DFT results

formula	space group	theory	result
Fe₂CoPt₄Cu	P4mm	DFT-r2SCAN	principal EFG component Vzz at the Co site -6.27 ×10²¹ V/m²; (Vxx − Vyy)/Vzz at the Co site 0.00; Co quadrupolar coupling constant CQ (absolute value) 63.7 MHz; highest NQR transition frequency for Co 13.6 MHz; principal EFG component Vzz at the Cu site -0.17 ×10²¹ V/m²; (Vxx − Vyy)/Vzz at the Cu site 0.00
C₁₁H₁₀BrF₃N₂O₃S	P1̄	r²SCAN+rVV10	principal EFG component Vzz at the S site 3.27 ×10²¹ V/m²; (Vxx − Vyy)/Vzz at the S site 0.05; S quadrupolar coupling constant CQ (absolute value) 5.50 MHz; highest NQR transition frequency for S 2.75 MHz; principal EFG component Vzz at the Br site 125 ×10²¹ V/m²; (Vxx − Vyy)/Vzz at the Br site 0.04